DFT results

B31 nickel monosilicide, uniaxial [100] strain of -2% by SevenNet-l3i5 (machine-learned potential) => energy relative to the unstrained structure 1.481 meV per atom, longitudinal stress in uniaxial tension (+) or compression (−) -2.014 GPa
AgSSeY [Cmm2], uniaxial [010] strain of +2.25% by PET-OMat-S (machine-learned potential) => energy relative to the unstrained structure 2.906 meV per atom, longitudinal stress in uniaxial tension (+) or compression (−) 1.753 GPa
barium germanate [R3̄], ε_biax = +0.5% in the (112̄0) plane by PET-MAD-S 1.6 (machine-learned potential) => energy relative to the unstrained structure 0.426 meV per atom, ⟨σ_∥⟩ (tension positive) 0.917 GPa
NaCl-type strontium oxide, ε_biax = +0.8% in the (001) plane by PBEsol => energy relative to the unstrained structure 1.226 meV per atom, ⟨σ_∥⟩ (tension positive) 1.578 GPa
Al₂As₃Ga [P3m1], ε_biax = +0.8% in the (112̄0) plane by PBEsol+D3 => energy relative to the unstrained structure 1.377 meV per atom, ⟨σ_∥⟩ (tension positive) 1.199 GPa
Sr2SeH2 [I4/mmm], +6.75% shear strain between [110] and [001] by PBEsol => energy relative to the unstrained structure 5.301 meV per atom, shearing stress 1.335 GPa
Cu₂O₂Sr [I4₁/amd], uniaxial [110] strain of -0.8% by r2SCAN+D4 => energy relative to the unstrained structure 0.176 meV per atom, longitudinal stress in uniaxial tension (+) or compression (−) -0.491 GPa
gold(I) sulfide [Pn3̄m], uniaxial [111] strain of -0.8% by PBEsol => energy relative to the unstrained structure 0.062 meV per atom, longitudinal stress in uniaxial tension (+) or compression (−) -0.093 GPa